According to r2SCAN meta-GGA, V2O2(CO3) (space group C2/c) has a net magnetization of 0.5 μ_B/atom. According to r2SCAN+U, NiMn2ReO6 (space group R3, No. 146) has a net magnetization of 0.0 μ_B/atom. At the r2SCAN meta-GGA level, LaIr3Ge2 (space group P6/mmm, No. 191) shows a net magnetization of 0.0 μ_B/atom. At the r2SCAN meta-GGA level, BaYCuTe3 (space group Cmcm) shows a net magnetization of 0.0 μ_B/atom. According to r2SCAN meta-GGA, LiScTi3O8 (space group R3m) has a net magnetization of 0.0 μ_B/atom. According to HSE06 hybrid DFT, Li4PbO4 (space group Cmcm) has a net magnetization of 0.0 μ_B/atom. According to r2SCAN+rVV10, HgNO3 (space group P2_1/c, No. 14) has a net magnetization of 0.0 μ_B/atom. According to HSE06 hybrid DFT, Zn2PN3 (space group Cmc21) has a net magnetization of 0.0 μ_B/atom. At the r2SCAN+rVV10 level, MnUO4(CO3) (space group P2, No. 3) (remark: the magnetic order is undecided) shows a net magnetization of 0.1 μ_B/atom. At the r2SCAN meta-GGA level, GeI2 (space group Fd-3m) shows a net magnetization of 0.0 μ_B/atom. According to r2SCAN+U+rVV10, RbMnPdBr5 (space group P2_1/m, No. 11) has a net magnetization of 0.0 μ_B/atom. According to r2SCAN meta-GGA, BaCr2Se2 (space group I4/mmm, No. 139) has a net magnetization of 0.0 μ_B/atom.